First-principles data

Cl-decorated Σ3 (111)[1-10] STGB of BCC W (at interstitial sites, 5.75 atoms nm⁻² of solute) was studied in LAK + Landauer transport (remark: the same calculation in r2SCAN missed its lab check on pure metals' clean boundaries; the functionals differ widely on the added resistance; may not be converged), where its excess specific resistance relative to the clean boundary equals 0.15 fΩ m², its resistance-area product equals 1.82 fΩ m², its ⟨R⟩, average electron reflection probability equals 57.3 % and its Landauer conductance divided by cross-sectional area equals 0.3147 ×10¹⁵ S/m².